DFT results

With RPA@PBEsol//r²SCAN+rVV10, we obtain for the reaction O(surface) + 2 HF(g) → 2 F(surface) + H2O(g) on clean rutile SnO2(110) surface after O → 2 F exchange at 3.1 O sites per nm² (cell area 1.29 nm²) (remark: not checked against measurements; sensitive to the slab's thickness) an average ΔE of reaction over the coverage range from zero to the present coverage of -1.70 eV.